SrMg3C8 (Cm) by LDA (remark: doubtful: it includes the strain energy of another functional's geometry) -> mixing energy relative to MgC2 and SrC2 in the C2/m structure 62.61 meV/atom